Simulation summary

bare Ag(111), surface Ag atom (bonded to 9 Ag; level with the surface's top heavy atom; one of 16 alike) by PBEsol ΔSCF on r2SCAN+rVV10 geometries -> Ag 3d5/2 core-electron binding energy (CEBE) from EF on a scale anchored to one measured line 368.13 eV, Ag 3d5/2 BE shift from the substrate signal -0.18 eV